Crystal & Symmetry & Functional & Δ$_{SO}$ (r2SCAN+SOC) [eV] & r2SCAN spin splitting at the valence band maximum [meV] & Rashba spin-orbit coupling strength at the top of the valence band in r2SCAN [eV Å] & Spin splitting at the bottom of the conduction band with the r2SCAN meta-GGA [meV] & r²SCAN conduction-band-edge Rashba constant [eV Å] \\
\hline
CuInTe2 & I-42d & r2SCAN with spin-orbit coupling & 0.521 & 0.000 & 0.18 & 0.000 & 0.25 \\